Calculated properties

Cu substituting for Al at the Σ3 (111)[1-10] symmetric tilt grain boundary in CsCl-type RhAl, substituting on the most open Al site, one solute atom per 0.61 nm² by DFT-r2SCAN (remark: not checked against measurements) -> energy change on moving the solute from a substitutional site in bulk RhAl to the segregation site -0.24 eV